| Compound | Symmetry | System | Theory | Remark | Result |
|---|---|---|---|---|---|
| bare Al(111) | - | reaction Br* + H* → HBr (ligand's removal by adsorbed hydrogen; following HBr → Br* + H*), 1.10 nm² cell | rev-vdW-DF2//r2SCAN+rVV10 | not checked against measurements | reaction barrier, largest energy increase from a minimum to a saddle 1.10 eV; activation energy of the reverse reaction starting from the adsorbed products 0.09 eV; overall energy barrier including desorption (largest rise from any state to a later one) 1.24 eV |
| a-ZnSnO3 | - | reaction Sn-O + NH3 → Sn-NH2 + H-O of one molecule with one Sn-O bond, at a representative 2.06 Å Sn–O bond, with the attacked Sn coordinated by 6 O, and the leaving O by 2 Zn and 2 Sn at 91°, 98° and 104° to that bond | transition-state theory on r2SCAN+rVV10 | not checked against measurements; a learned potential made the glass; other bonds change too; the search is unsure in glasses with a metal; rough, as the saddle's unstable mode wasn't resolved; the attacked bond doesn't fully break; includes a lasting rearrangement of the glass; no tunnelling or back reaction | log10 per-bond rate (s⁻¹, equilibrated with 1 bar of gas, 400 °C) -11.6; log10 per-bond rate (s⁻¹, equilibrated with 1 bar of gas, 900 °C) -4.8 |
| thermal ALD of Rh on Rh(111) from [RhCl(PF3)2]2, then H2O2 | - | doses: 10 Pa for 2 s then 100 Pa for 10 s, with 5 s purges | a mean-field microkinetic model on r2SCAN+rVV10//rev-vdW-DF2 (worse than guessing on published processes) | this model missed its lab check; the slab's lower magnetic state isn't used; self-limited growth; not yet steady | net Rh gain per ALD cycle at a substrate temperature of 400 °C 5.7 atoms/nm² |
| NiSi2 (nickel disilicide) | Fm-3m | cubic fluorite, shear plane (111), shear direction [11-2], all other σij = 0 | r2SCAN | - | effective elastic constant of the slowest sound wave at shear strain γ = 23.8% 12.3 GPa |
| a-In-Ge-O (In:Ge = 5:1) containing an H_i defect | - | averaged over samples | HSE06 (relaxed in HSE06) | a learned potential made the glass; not checked against measurements; the RPA puts such levels lower in energy; some of its traps are shallow in r2SCAN, and may ionise in a larger cell | Ec − E(+1/-1), lowest-energy site for each charge state -0.74 eV |
| a bilayer of PtSSe (Se-Pt-S from the bottom) on SnS2 with its upper layer shifted 1/6 of the cell's long diagonal from AbC CbA stacking | - | sites lettered from the bottom, anions in capitals, strained to a common lattice, AbC AcB is at 1/3 | r2SCAN+rVV10 | not checked against measurements | total energy relative to the AbC AcB stacking 48.80 meV per unit cell; vertical separation between the closest atomic planes of neighboring layers 3.509 Å; potential step (top vacuum minus bottom vacuum) -762.0 mV |
| post-reaction complex of the ligand exchange Ta(CH3)2Br3 + Al(CH3)3 → Ta(CH3)3Br2 + Al(CH3)2Br in the gas phase | - | spin singlet | PBE0-D3(BJ)//ωB97X-D3(BJ) | not checked against measurements | enthalpy relative to the separated reactants at 298 K -69.0 kJ/mol |
| reaction of the SiCN model cluster Si(CH3)(NH2)2-NHSiH3 with OH⁻ and N(CH3)4⁺ in water that breaks the Si–N bond | - | 1 M pre-complexed etchant, +3 explicit H2O, associative route | r2SCAN-D4/SMD//B3LYP-D4 | this method missed its lab check; the change with temperature is unreliable; ωB97M-V's Si-N barriers are far below those from measured etch rates | log₁₀(k_TST/s⁻¹) per bond (80 °C, [preassociated etchant] = 1 M) 0.8 |
| the reaction CH3C* → CH2C* + H* on Hf/N-terminated HfN(100) | - | - | harmonic transition-state theory on r2SCAN+rVV10//rev-vdW-DF2 | the same calculation in rev-vdW-DF2 missed its lab check on barriers | lg(k_fwd/s⁻¹) at 200 °C 6.4; lg(k_fwd/s⁻¹) at 300 °C 7.5; lg(k_fwd/s⁻¹) at 400 °C 8.2; lg(k_rev/s⁻¹) at 300 °C, site-normalised, unit coverages 2.6 |
| Al_3 on ML 1T-SnS2 | - | lowest-lying isomer found, unreacted with the support | PBEsol | the same calculation in r2SCAN+rVV10 missed its lab check; rests on an intact structure that is metastable against reacting with the surface | ΔE per atom relative to bulk metal 0.78 eV; Eb/n relative to isolated gas-phase atoms (positive = bound) 3.03 eV |
| Mo in place of one Ta atom 3.3 Å below the N-terminated ε-TaN(10-11) surface | - | - | r2SCAN+rVV10 on rescaled rev-vdW-DF2 geometries | the same calculation in rev-vdW-DF2 missed its lab check on pure metals | formation energy of substitutional Mo on the Ta site (referenced to the elemental solids) 1.34 eV |
| gas-phase reaction Fe(PF3)5 → Fe(PF3)4 + PF3 | - | - | a collision-limit estimate on r2SCAN-D4//PBE0-D3(BJ) | not checked against measurements | upper bound on log10(k∞/s⁻¹) at 200 °C 0.6 |